- Al2O3 on (110) In0.5Ga0.5As, mean line of the regular Ga atoms inside the In0.5Ga0.5As in a stack: HSE06 ΔSCF (remark: one small model of the interface; the alloy is an ordered stand-in) Ga 2p XPS chemical shift relative to the free GaCl3 molecule (solid referred to the valence band edge of In0.5Ga0.5As, molecule to the vacuum level) -9.52 eV